Simulation summary

Crystal & Space group & System & Theory & Remark & Energy of substitution [eV] \\
\hline
Al₂Pd & No. 225 & Ru substituting for Al, site fraction 1/32 & optB88-vdW & doubtful: it includes the strain energy of another functional's geometry & 2.19 \\
CuAgF₆ & No. 148 & Zn substituting for Cu, site fraction 1/4 & HSE & - & -0.55 \\
Hf6VAs2 & P31m & Nb substituting for Hf (12-fold site), 1 in 18 & OFR2 & doubtful: it includes the strain energy of another functional's geometry & -0.04 \\
HgCd₂MgS₄ & No. 121 & Be substituting for Mg, site fraction 1/4 & r²SCAN & - & 1.21 \\